Simulation summary

Si(110) with adsorbed H covering the rest of the surface, band of the Si-Cl stretch of Cl bonded to Si (mixed with the motion of the slab's own bonds; one mode per cell) at the reacting site after the step SiHCl3(g) → SiHCl2* + Cl* (at two bonded surface atoms (bare Si and bare Si)), in-plane cell area of 1.3 nm² by r2SCAN+rVV10 (remark: not checked against measurements; this method's intensities are noisy on Si and Ge, and weak ones by twofold or more; the product may have lower forms) → infrared intensity (per cell, field normal to the surface) 1.9 km/mol
β-Si3N4(0001) surface terminated with 6.0 NH2 and 6.0 NH per nm², band of the antisymmetric N-H stretch of hydrogen-bonded NH2 bonded to Si (one mode per cell) at the reacting site before the step N-MoF5* + NH3 → N-MoF4(NH2)* + HF (earlier: MoF6 binds at N-H and loses F as HF; one surface proton had also moved), in-plane cell area of 1.5 nm² by DFT-PBEsol (remark: not checked against measurements) → infrared intensity (per cell, field normal to the surface) 18 km/mol
OH-terminated α-cristobalite SiO2(101) with 4.9 single Si-OH groups per nm², band of the bend of CH bonded to two C (mixed with the skeletal bend at C bonded to two C and Si; the 6th highest in wavenumber of 7 such; one mode per cell) at the reacting site after the step O-H* + SiPh(OMe)3 → O-SiPh(OMe)2* + MeOH, in-plane cell area of 1.6 nm² by DFT-PBEsol (remark: not checked against measurements; the product may have lower forms) → infrared intensity (per cell, field normal to the surface) 0.3 km/mol
TiN(111), with a full layer of O in the places of the next N, band of the symmetric Ti-O stretch of O bonded to three Ti (mixed with the motion of the slab's own bonds; the 2nd highest in wavenumber of 3 such; 11 modes per cell), 0.9 nm² cell by DFT-PBEsol (remark: not checked against measurements; an idealized termination) → infrared intensity (per cell, field normal to the surface) 0.0 km/mol